Computed values

With r2SCAN, we obtain for an O atom (bonded to 2 In and 1 Zn; 2.79 Å from the defect) at an O vacancy holding one H (charge -1; as H on metal; the missing O was bonded to 1 In, 1 Ga and 1 Zn; nearest metals Ga at 1.9 Å, Zn at 1.9 Å, In at 2.2 Å, In at 3.5 Å and Ga at 3.5 Å) in amorphous phase of In-Ga-Zn-O with 2:1:2 cation stoichiometry (remark: not checked against measurements; a learned potential made the glass; it may ionize in a larger cell; metals trap two of the electrons, and in HSE06 such forms are almost never as stable as charge +1; without the cell's charged background, about 0.2 eV higher per unit of positive charge; with the core hole its sign may differ) an initial-state O 1s binding-energy shift (relative to its element's mean in the defect-free film) of -0.73 eV and an initial-state O 1s binding-energy shift (relative to the same atom without the defect) of 0.17 eV.